| crystal | symmetry | case | functional | remark | surface energy per unit area [J m-2] |
|---|---|---|---|---|---|
| L12 AuCu3 | - | (311) facet, film 5.6 angstroms in thickness | HSE06 | doubtful: it includes the strain energy of another functional's geometry | 1.4 |
| Li1 N2 U1 | I41/amd, #141 | (001) facet, film 13.8 angstroms in thickness | PBEsol | - | 0.9 |